Calculated properties

crystal & symmetry & case & method & remark & result \\
\hline
CoLi2MgN2 & #160 & - & AM05 & not the ground state & DOS within ~0.4 eV of EF 0.470 states/eV per atom; spin polarisation in the vicinity of the Fermi level -24.99 %; largest local magnetic moment (spin contribution) 1.710 μ_B \\
As3PSc8Se4 & #166 & Cl substitutional on Se (site 1 of 2), on 1 of 8 sublattice sites & HSE & - & DOS within ~0.4 eV of EF 0.337 states/eV per atom \\